{"formula": "gaseous Fe(acac)", "case": "name: (acetylacetonato)iron", "xc": "ωB97M-V//ωB97X-D3(BJ)", "contribution of iron 4s atomic orbitals to the molecular orbital holding the excess electron in the relaxed anion [%]": 68, "contribution of iron 3d atomic orbitals to the molecular orbital holding the excess electron in the relaxed anion [%]": 16, "excess-electron MO fraction outside the free atoms' occupied AO shells (optimized anion) [%]": 11, "root-mean-square radius of the excess electron's orbital at the optimized anion geometry [angstrom]": 2.2}